1. P for Si in the film (site 1, with 2 Ge and 2 Si as neighbours) at a contact of amorphous Ti0.50(Si,Ge)0.50 on Si0.5Ge0.5, sample 11: HSE06 (unrelaxed) segregation energy from the bulk -0.989 eV, shift of the electron barrier -0.155 eV
2. substitutional Ga on Si site 1 (2 Ge and 2 Si neighbours) in plane 3 of the a-Ti0.50(Si,Ge)0.50/Si0.5Ge0.5 contact (wide sample 1): HSE06 + spin-orbit coupling segregation energy from the bulk -0.311 eV, shift of the electron barrier 0.281 eV
3. a-Co0.50Si0.50/Si interface model 2 with Ga_Si in plane 4 (site 2, 4 Si in the first shell): HSE06 + spin-orbit coupling segregation energy from the bulk -0.285 eV, shift of the electron barrier 0.568 eV
4. Se for Ge in the film (site 2, with 2 Ti, 2 Ge and 2 Si as neighbours) at a contact of amorphous Ti0.50(Si,Ge)0.50 on Si0.5Ge0.5, sample 20: PET-MAD (a learned potential, unrelaxed) segregation energy from the bulk -1.56 eV